Computed values

Within transition-state theory on rev-vdW-DF2//r2SCAN+rVV10, the reaction Mo(CO)6 → Mo(CO)5* + CO* at a full inhibitor layer of 3-hexyne (bound by hexyne → C6H9* + ½ H2; 2.8 per nm²) on bare TiN(100) (1.78 nm² cell, gas at 10 Pa) (remark: not checked against measurements; from a constrained structure, not a true saddle; its electronic state is in doubt; with estimated vibrations) is found to have an activation energy of the reaction from the adsorbed state, from the local Arrhenius slope at 250 °C of 1.26 eV, a log10(k/s⁻¹) from the adsorbed state at 250 °C of -1.6, a log10 of the reverse rate constant in s⁻¹ at 250 °C of 7.7 and a base-10 logarithm of the per-site forward rate in s⁻¹ at 250 °C, assuming no reverse reaction of -11.7.